We ran PET-OMat-S (machine-learned potential) on Sb2Ga2PAs3 (space group No. 6) and found that its bulk modulus is 16 GPa.
We ran MACE-MPA-0 (machine-learned potential) on SrTi2GeO6 (space group No. 123) and found that its bulk modulus is 169 GPa.
When InGaScAlS6 (space group No. 146) is calculated with SevenNet-l3i5 (machine-learned potential), the bulk modulus is 83 GPa.
When CuAu-ordered Ga2PAs (space group P-4m2) is calculated with PBE, the bulk modulus is 69 GPa.